Simulation summary

LAK on r²SCAN geometries run on low-density a-InGaZnO4 (ρ = 4.75 g/cm³), Ga atom (neighbours O at 1.81, 1.84 and 1.84 Å; H at 1.65 Å; nearest metal In at 2.97 Å; 1.65 Å from the defect) at an O vacancy holding one H (charge +1; as H on metal; the missing O was bonded to 1 Ga and 3 Zn; nearest metals Ga at 1.7 Å, Zn at 2.0 Å, Zn at 2.3 Å, Zn at 2.6 Å and Ga at 3.8 Å) (remark: such values missed their lab check; a learned potential made the glass) finished: NQCC C_Q for Ga-71 = 15.6 MHz, quadrupolar asymmetry parameter ηQ = 0.44